Simulation summary

CaPbSn2O6 (P4/mmm) by DFT-PBEsol → mean electron mass 0.24 electron masses
In2GaAlS6 (Cm) by DFT-PBE → mean electron mass 0.17 electron masses
tetragonal KLaSn2O6 (P4/mmm, tetragonal) by PBEsol+SOC → mean electron mass 0.21 electron masses
orthorhombic SnWO5 (Pmn21, orthorhombic), uniaxial [100] strain of +3% by DFT-PBE → mean electron mass 0.68 electron masses